DFT results

RhPt3Zn4 (space group P4/mmm) by PBEsol → formation energy -0.53 eV atom⁻¹
In2CuAg (space group Pm) by HSE06 → formation energy 0.01 eV atom⁻¹
Zn4SSeTe2 (space group P3m1) by r²SCAN → formation energy -0.68 eV atom⁻¹
zinc tin antimonide (space group R3m) by PBEsol → formation energy 0.00 eV atom⁻¹
BaGa2H6 (space group R3m) by GAM (remark: doubtful: it includes the strain energy of another functional's geometry) → formation energy 0.03 eV atom⁻¹
In3Ga2As5 (space group R3m) by HSE06 (remark: doubtful: it includes the strain energy of another functional's geometry) → formation energy -0.37 eV atom⁻¹
NaScBi2O6 (space group R3) by r2SCAN+D3(BJ)-ATM → formation energy -1.93 eV atom⁻¹
NbRh7 (space group Fm-3m) by rev-vdW-DF2 → formation energy -0.23 eV atom⁻¹